First-principles data

| formula | case | method | ionization energy [eV] |
|---|---|---|---|
| Si$_{2}$Ge$_{2}$H | two-dimensional (2D) nanosheet | r²SCAN | 4.49 |